First-principles data

r²SCAN+rVV10 predicts that SrYBi (I4/mmm, tetragonal) (remark: metallic, and in good metals electrons carry most of the heat) has a Pugh's ratio B/G of 1.63, a P-wave velocity V_P of 3.39 km/s, a shear-wave speed c_s of 1.97 km/s, a mean acoustic wave velocity of 2.18 km/s, a Debye temperature of 200 K and a minimum lattice contribution to the thermal conductivity of 0.38 W/(m K).

r²SCAN gives Pb4MnSb6S14 (P21/c, monoclinic) a Pugh's ratio B/G of 2.13, a P-wave velocity V_P of 2.92 km/s, a shear-wave speed c_s of 1.57 km/s, a mean acoustic wave velocity of 1.75 km/s, a Debye temperature of 178 K and a minimum lattice contribution to the thermal conductivity of 0.39 W/(m K).

r²SCAN predicts that Sr3BCNCl2 (Pnma) has a Pugh's ratio B/G of 3.60, a P-wave velocity V_P of 4.37 km/s, a shear-wave speed c_s of 1.97 km/s, a mean acoustic wave velocity of 2.22 km/s, a Debye temperature of 237 K and a minimum lattice contribution to the thermal conductivity of 0.59 W/(m K).

r²SCAN predicts that Sc4InC2Bi (P-6m2, hexagonal) (remark: metallic, and in good metals electrons carry most of the heat) has a Pugh's ratio B/G of 1.61, a P-wave velocity V_P of 5.41 km/s, a shear-wave speed c_s of 3.16 km/s, a mean acoustic wave velocity of 3.50 km/s, a Debye temperature of 393 K and a minimum lattice contribution to the thermal conductivity of 0.93 W/(m K).

r²SCAN predicts that Sc5Ru4In (P4/mmm, tetragonal) (remark: metallic, and in good metals electrons carry most of the heat) has a Pugh's ratio B/G of 2.24, a P-wave velocity V_P of 5.28 km/s, a shear-wave speed c_s of 2.79 km/s, a mean acoustic wave velocity of 3.12 km/s, a Debye temperature of 358 K and a minimum lattice contribution to the thermal conductivity of 0.90 W/(m K).

r²SCAN gives V3CrC (C2/m, monoclinic) (remark: metallic, and in good metals electrons carry most of the heat) a Pugh's ratio B/G of 1.58, a P-wave velocity V_P of 7.36 km/s, a shear-wave speed c_s of 4.31 km/s, a mean acoustic wave velocity of 4.78 km/s, a Debye temperature of 629 K and a minimum lattice contribution to the thermal conductivity of 1.7 W/(m K).

r²SCAN gives ZnAlCrS4 (Imma, orthorhombic) a Pugh's ratio B/G of 1.91, a P-wave velocity V_P of 6.68 km/s, a shear-wave speed c_s of 3.71 km/s, a mean acoustic wave velocity of 4.13 km/s, a Debye temperature of 470 K and a minimum lattice contribution to the thermal conductivity of 1.1 W/(m K).

r²SCAN+rVV10 predicts that La2MgS4 (Pnma) has a Pugh's ratio B/G of 3.08, a P-wave velocity V_P of 4.74 km/s, a shear-wave speed c_s of 2.26 km/s, a mean acoustic wave velocity of 2.54 km/s, a Debye temperature of 249 K and a minimum lattice contribution to the thermal conductivity of 0.56 W/(m K).

r²SCAN gives Sr5LaZn6 (Cmmm, orthorhombic) (remark: metallic, and in good metals electrons carry most of the heat) a Pugh's ratio B/G of 1.50, a P-wave velocity V_P of 3.56 km/s, a shear-wave speed c_s of 2.11 km/s, a mean acoustic wave velocity of 2.34 km/s, a Debye temperature of 227 K and a minimum lattice contribution to the thermal conductivity of 0.46 W/(m K).

r²SCAN+rVV10 gives Ba3Sc2S6 (I4/mmm, tetragonal) a Pugh's ratio B/G of 2.10, a P-wave velocity V_P of 4.83 km/s, a shear-wave speed c_s of 2.61 km/s, a mean acoustic wave velocity of 2.91 km/s, a Debye temperature of 287 K and a minimum lattice contribution to the thermal conductivity of 0.62 W/(m K).

r²SCAN gives YSc5Pd6 (Cmmm, orthorhombic) (remark: metallic, and in good metals electrons carry most of the heat) a Pugh's ratio B/G of 3.21, a P-wave velocity V_P of 4.78 km/s, a shear-wave speed c_s of 2.24 km/s, a mean acoustic wave velocity of 2.53 km/s, a Debye temperature of 284 K and a minimum lattice contribution to the thermal conductivity of 0.74 W/(m K).

r²SCAN gives LaY2Cu3 (P4/mmm, tetragonal) (remark: metallic, and in good metals electrons carry most of the heat) a Pugh's ratio B/G of 2.28, a P-wave velocity V_P of 4.10 km/s, a shear-wave speed c_s of 2.15 km/s, a mean acoustic wave velocity of 2.41 km/s, a Debye temperature of 257 K and a minimum lattice contribution to the thermal conductivity of 0.60 W/(m K).

r²SCAN predicts that Hf3Ni4Bi2Sb2 (I-42m, tetragonal) has a Pugh's ratio B/G of 1.76, a P-wave velocity V_P of 4.38 km/s, a shear-wave speed c_s of 2.49 km/s, a mean acoustic wave velocity of 2.77 km/s, a Debye temperature of 301 K and a minimum lattice contribution to the thermal conductivity of 0.70 W/(m K).

r²SCAN predicts that ScZrFeNi (P4mm) (remark: metallic, and in good metals electrons carry most of the heat) has a Pugh's ratio B/G of 2.22, a P-wave velocity V_P of 5.17 km/s, a shear-wave speed c_s of 2.74 km/s, a mean acoustic wave velocity of 3.07 km/s, a Debye temperature of 362 K and a minimum lattice contribution to the thermal conductivity of 0.93 W/(m K).

r²SCAN predicts that YGa2Bi (P4/mmm) (remark: metallic, and in good metals electrons carry most of the heat) has a Pugh's ratio B/G of 2.06, a P-wave velocity V_P of 3.62 km/s, a shear-wave speed c_s of 1.96 km/s, a mean acoustic wave velocity of 2.19 km/s, a Debye temperature of 229 K and a minimum lattice contribution to the thermal conductivity of 0.52 W/(m K).

r²SCAN predicts that SrY3Ru (P63/mmc, hexagonal) (remark: metallic, and in good metals electrons carry most of the heat) has a Pugh's ratio B/G of 1.50, a P-wave velocity V_P of 3.64 km/s, a shear-wave speed c_s of 2.16 km/s, a mean acoustic wave velocity of 2.39 km/s, a Debye temperature of 223 K and a minimum lattice contribution to the thermal conductivity of 0.43 W/(m K).